Computed values

In₃Pd₄Zr (P4/mmm) was studied in r2SCAN, where its density of states at the Fermi level equals 0.45 per eV per atom.